* wurtzite aluminum nitride, defect pair of Al-site Zr and a N monovacancy, charge 0, spin 1, about Cs symmetry, nucleus: Al with 3 N at 1.89 to 1.92 Å, 2.84 Å from the atom with the most spin: HSE06 (remark: the isotropic part lacks core polarization) smallest-magnitude principal component of A(²⁷Al) 55.0 MHz, intermediate-magnitude principal value of the ²⁷Al hyperfine tensor 58.7 MHz, principal ²⁷Al hyperfine coupling of largest magnitude 78.0 MHz